A (100) film of CaRuP (about 12 Å thick (on the ordered crystal's own axes), with La for the outermost Ca) was studied in HSE06, where its work function Φ equals 2.72 eV.

Within HSE12s, the (11-20) face of AuIn4Sb in R-3m, No. 166 (4.6 Å thick layer) (remark: doubtful) is found to have a work function Φ of 4.23 eV.

Within PBEsol, the (11-20) face of LaNiGe in P6_3/mmc, No. 194 (8.2 Å thick layer) is found to have a work function Φ of 3.83 eV.

Within PBEsol, the (100) face of YGa4 in Imma, No. 74 (4.4 Å thick layer) is found to have a work function Φ of 3.81 eV.

Within PBEsol+D3(BJ), the (100) face of lead dioxide in Pnma, No. 62 (16.3 Å thick layer) is found to have a work function Φ of 6.91 eV.

The (10-10) face of Sc6Sn2Si in P-62m, No. 189 (19.9 Å thick layer) was studied in r2SCAN, where its work function Φ equals 3.64 eV.

Within optB88-vdW, the (100) face of Sr2As in I4/mmm, No. 139 (9.5 Å thick layer) is found to have a work function Φ of 2.38 eV.

Within LDA, the (100) face of LaCo2Ga5 in Immm, No. 71 (6.0 Å thick layer) is found to have a work function Φ of 4.33 eV.

The (001) face of Pd4Te in P-42_1c, No. 114 (14.4 Å thick layer) was studied in r2SCAN, where its work function Φ equals 4.74 eV.

A thin film exposing the (100) face of CaRuSn (slab thickness of about 9 Å, indexed in the ordered cell, Ca atoms nearest the surface replaced with Sr) was studied in HSE06, where its work function Φ equals 3.13 eV.

Within r2SCAN, the (100) surface of AgCu7 in I4/mmm (9.1 Å film) is found to have a work function Φ of 4.41 eV.

The (10-10) face of epsilon-tantalum nitride in P-62m, No. 189 (16.5 Å thick layer) was studied in r2SCAN+rVV10, where its work function Φ equals 4.67 eV. In the lab, TaN (phase not stated) shows a work function of 4.3 eV (film, approximate, gate metal).

Within r2SCAN+rVV10, the (11-20) face of TiCuAl in P-6m2, No. 187 (6.3 Å thick layer) is found to have a work function Φ of 4.50 eV.

Within PBEsol, the (100) face of Zr5FePt2 in Pbam, No. 55 (7.2 Å thick layer) is found to have a work function Φ of 3.25 eV.

The (100) face of NbAuAl in I4mm, No. 107 (8.9 Å thick layer) was studied in r2SCAN+SOC, where its work function Φ equals 3.91 eV.

Within rMS-RPBEl, a thin film exposing the (100) face of Ta4Ga2C (slab thickness of about 7 Å, indexed in the ordered cell, Ta atoms nearest the surface replaced with Nb) is found to have a work function Φ of 4.04 eV.

Within r2SCAN, a thin film exposing the (001) face of NbNi3 (ca. 14 Å thick) is found to have a work function Φ of 4.24 eV.

The (100) face of In4SbTe3 in I4/mmm, No. 139 (9.2 Å thick layer) was studied in PBEsol (remark: doubtful), where its work function Φ equals 4.34 eV.

Within optB88-vdW, a thin film exposing the (110) face of Ag3Al7 (t_film ≈ 12 Å, surface ∥ parent {551}_cubic) is found to have a work function Φ of 4.29 eV.

Se substituting for S in a sheet of CoTeS (1 in 12) was studied in r2SCAN (remark: doubtful), where its work function Φ equals 4.54 eV.

The (100) face of Sc6GeTe5 in C2/m, No. 12 (10.0 Å thick layer) was studied in SOGGA, where its work function Φ equals 3.37 eV.

The (110) face of IrRhZnGa in F-43m, No. 216 (4.2 Å thick layer) was studied in PBEsol, where its work function Φ equals 4.96 eV.

The (010) face of La3Ni4Si2 in C2/m, No. 12 (6.0 Å thick layer) was studied in PBEsol, where its work function Φ equals 3.34 eV.

Within LDA, the (110) face of MgRuIrGe in F-43m, No. 216 (8.5 Å thick layer) is found to have a work function Φ of 4.47 eV.